DFT results

We ran HSE06 on VNb2TaC4 [No. 25] and found that its electronic density of states near the Fermi level (within about 0.2 eV) is 0.322 states/eV per atom.
When SnWMoS6 [Cm] (-1% uniaxial strain along [010]) is calculated with SCAN+rVV10, the volume per atom is 19.6 Å³ per atom.
We ran GFN1-xTB (tight binding) on TaTi5C3 [No. 157] and found that its lowest zone-center optical phonon frequency (negative if imaginary) is 143.9 cm⁻¹.
When Pb2ZnO2I2 [No. 12] is calculated with r2SCAN+rVV10, the me* is 0.42 m_0.
When WVTe4 [No. 187] is calculated with PBEsol+SOC, the calculated band gap is 0.00 eV.
When ZnIn2SnSb4 [I-42m] is calculated with r2SCAN (remark: doubtful: the gap is so narrow that the bands may be crossed or inverted), the calculated smallest direct gap is 0.045 eV.
We ran LDA on VAu3Cu2 [P4/mmm] (on the lattice of VPd3Cu2) and found that its calculated band gap is 0.00 eV.
We ran LDA on CaTl2Te4 [No. 66] and found that its electronic density of states near the Fermi level (within about 0.4 eV) is 0.265 states/eV per atom.
When Mg2ScPd3 [P4/mmm] is calculated with optB88-vdW, the calculated band gap is 0.00 eV.
When HfWSSe3 [No. 156] is calculated with HSE06, the electronic density of states near the Fermi level (within about 0.2 eV) is 0.146 states/eV per atom.
When ScTiCo2 [No. 139] is calculated with PBEsol, the volume per atom is 13.6 Å³ per atom.
We ran HSE06 on CuIn3N2S2 [No. 115] and found that its calculated smallest direct gap is 0.209 eV.
We ran PBEsol on La2RuPd [No. 38] and found that its Poisson's ratio (Hill) is 0.383, its longitudinal sound speed in the polycrystalline material is 3.397 km/s, its transverse sound velocity vt of the polycrystalline aggregate is 1.481 km/s and its θD^el is 174.5 K.
We ran PBEsol on TaNbCrRu [No. 99] and found that its θD^el is 383.6 K.
When ordered TaNi2Al1.5Ga1.5 [No. 139] (on the lattice of V2Ni4Al3Ga3) is calculated with BEEF-vdW, the electronic density of states near the Fermi level (within about 0.4 eV) is 0.423 states/eV per atom.
We ran r2SCAN+D3(BJ) on SeOF2 (seleninyl fluoride) [No. 29] (at 2 GPa) and found that its distance from fluorine to the furthest atom in its first coordination sphere is 1.753 angstrom and its relative volume change is -9.450 %.
We ran PBEsol on MoP2 (molybdenum diphosphide) [No. 36] (+1% biaxial strain in the (100) plane) (remark: without LO-TO splitting) and found that its maximum zone-center phonon frequency (no LO-TO splitting) is 515 cm⁻¹.
We ran DD-r2SCANH on Zn2Al2Se5 [No. 164] and found that its calculated band gap is 1.63 eV.
We ran rSCAN on SrBe2P2 [No. 139] and found that its calculated smallest direct gap is 1.140 eV.
We ran revPBE0 on RbScMnCl6 [No. 149] and found that its maximum site-projected spin moment is 4.658 Bohr magnetons.
When ordered Ba0.5Sr0.5Mg2Ag3 [No. 191] (+4.5% biaxial strain in the (10-10) plane) is calculated with LAK, the calculated band gap is 0.00 eV.
We ran r2SCAN+D3(BJ)-ATM on BaMg2P2O8 [No. 148] and found that its heat of formation is -3.00 eV atom⁻¹.
When V3WRu2 [No. 123] is calculated with HSE06, the electronic density of states near the Fermi level (within about 0.2 eV) is 0.657 states/eV per atom.
We ran HSE06 on Zr2TiAuN [No. 123] (on the lattice of Zr2VAuN) and found that its electronic density of states near the Fermi level (within about 0.2 eV) is 0.299 states/eV per atom, its spin polarisation near the Fermi level is -10.01 % and its maximum site-projected spin moment is 0.554 Bohr magnetons.